Computed values

| Compound | Case | Theory | Remark | Initial-state contribution to the O 1s binding energy shift from the average over O atoms in the defect-free film [eV] | Initial-state ΔBE(O 1s) vs. the same atom without the defect [eV] |
|---|---|---|---|---|---|
| glassy InGaZnO₄ | O atom (bonded to 1 Ga and 2 Zn; to 1 In, 1 Ga and 2 Zn without the defect; 3.34 Å from the defect) at an O vacancy holding one H (charge +1; as H on metal; the missing O was bonded to 2 Ga and 1 Zn; nearest metals Zn at 2.2 Å, Ga at 2.2 Å, Ga at 2.4 Å, Zn at 2.8 Å and Ga at 3.2 Å) | DFT (r2SCAN) | not checked against measurements; a learned potential made the glass; without the cell's charged background, about 0.2 eV higher per unit of positive charge; with the core hole its sign may differ | 0.04 | -0.30 |